First-principles data

[PBEsol] layered perovskite Ti₃La₂Na₂O₁₀, at 8 GPa (remark: doubtful): reciprocal of the direction-averaged inverse hole effective mass = 1.422 m_0
[PBE] fcc LaH₃: cell volume per atom = 10.8 Å^3/atom
[PET-OMat-S (machine-learned potential)] rhombohedral NiCo₂RuSi₈ in R3m, no. 160: C44 = 52.82 GPa, Poisson's ratio (Voigt–Reuss–Hill average) = 0.359, polycrystalline longitudinal elastic wave velocity vl = 6.420 km s⁻¹, isotropic aggregate VS = 3.013 km s⁻¹, θD from the mean sound velocity = 423.7 K
[PBE+U] Na2YMnF7 in Imma: total magnetic moment per atom = 0.00 μB/atom
[PBEsol] SnCuO₂, atomically thin sheet, +1.6% uniaxial strain in its plane, at right angles to a shortest lattice vector, other dimensions held (remark: doubtful): work function = 5.34 eV
[EAM (force field)] orthorhombic ordered W₀.₅Mo₀.₅ in Cmmm, no. 65, -1% biaxial strain in the (010) plane: E_strained − E_unstrained = 5.256 meV atom⁻¹, mean biaxial stress (tension positive) = -5.388 GPa
[rigid-ion Morse (force field)] ZrSi2O6 in C222, +1.2% biaxial strain in the (001) plane: cell volume per atom = 17.8 Å^3/atom
[r²SCAN] hexagonal BN, at 4.5 GPa: average electron effective mass = 0.43 m_0